| crystal | space group | functional | shortest distance from Co to its first shell of neighbours [Å] | longest distance from Co to its first shell of neighbours [Å] |
|---|---|---|---|---|
| CoNiAgSb₄ | C2/m, no. 12 | r2SCAN | 2.572 | 2.834 |
| CuCoP₂O₇ | C2, no. 5 | PBEsol | 1.945 | 2.126 |
| Co₂Cu₃NiAl₆ | Pm, no. 6 | r2SCAN | 2.435 | 2.493 |
| Fe5Co2Ni5 | C2/m | r2SCAN | 2.436 | 2.591 |